DFT results

crystal	system	method	remark	ΔE_f, charge state -2 [eV]
silicon vacancy close to the Si(111)/SiO2 interface	in Si, d = 1.5 Å from interface 2, site CN = 4 (Si), E_F − E_V(Si) = 0, referenced to Si	HISS	one site in one model; a nearby site is lower; a lower state of another sort isn't counted; not checked against measurements	7.29